DFT results

According to HSE06 hybrid DFT, a substitutional Re impurity at the Al site (site 2 of 2) in D022 vanadium trialuminide (1 out of 27) has a mean density of states in a window of roughly ±0.4 eV centred on EF of 0.293 states/eV per atom.